Task: estimate the r2SCAN+U result for Cl5 Co1 F1 Zr1 [P1, #1].
Answer: calculated Eg^dir 3.53 eV

In experiments on MnS (alabandite, Fm-3m), the Néel temperature is 165 K.
Q: What does PBE force theorem, Monte Carlo give for MnS [P63/mmc] (transition: Néel)?
A: The Néel temperature T_N from force-theorem exchange parameters is 989 K.

Q: What does r2SCAN+rVV10 give for vanadium(II) bromide [P-3m1, #164]?
A: The net magnetization is 0.00 μB/atom.

Q: What does LDA+U, by the generalised Bloch theorem give for F10 Fe3 Ni2 [C2/m, #12]?
A: The GBT spin-spiral energy gain ΔE vs. the lowest collinear state is 0.0 meV per magnetic atom.